Formula, System, Theory, Remark, Binding energy Eb of the copper 2p3/2 level with respect to the Fermi energy after calibration to one experimental line [eV], Cu 2p3/2 binding energy shift relative to the substrate peak [eV]
adsorbate-free Cu (111) facet, "surface Cu atom (bonded to 9 Cu, and to Ge of the adsorbate; level with the adsorbate-free surface's top heavy atom; one of 3 alike) beside reacted GeCl2 (split into Ge (on Cu) and 2 × Cl (on Cu)), adsorption density 1.14 nm⁻²", RPBE ΔSCF on r2SCAN+rVV10 geometries, "its lab check passed, but had no case like this; other products may be lower", 932.96, 0.15